Crystal; Space group; Functional; Result
tetragonal SrRu2BP; I4mm; DFT-r2SCAN; "interband ε2 (0.5 eV) 6.4; interband ε2 (0.75 eV) 11; interband ε2 (1 eV) 27; interband ε2 (1.25 eV) 28; interband ε2 (1.5 eV) 14; interband ε2 (2 eV) 12"
columbite-type MgV2O6; Pbcn; DFT-r2SCAN; "gap slope with pressure -3.6 meV/GPa; computed gap slope with log volume 0.54 eV; computed least direct gap slope with log volume 0.44 eV; hydrostatic bulk modulus 149 GPa"
Ba6NiAu3; P21/c; DFT-r2SCAN; "nearest neighbours (Ba–Ni) 2.99 Å; nearest neighbours (Ba–Au) 3.18 Å"
tetragonal PaAsSe; I4/mmm; DFT-HSE06; computed band gap 0.00 eV
rhombohedral NpZr3N6; R-3; DFT-HSE06; computed band gap 2.28 eV
monoclinic Cs3KBi2O5; Cm; r²SCAN+rVV10; electron effective mass 2.00 m_e
LaNiN3; Cmmm; DFT-r2SCAN; "reflectance (450 nm) 44 %; reflectance (550 nm) 42 %; reflectance (633 nm) 45 %; reflectance (650 nm) 45 %"
C19H13BrOS; P-1; r²SCAN+rVV10 shifted to the HSE06 gap; "refractive index at 589 nm (at 47° from c) 1.66; refractive index at 589 nm (at 43° from c) 2.05; refractive index at 589 nm (at 38° from b) 2.49"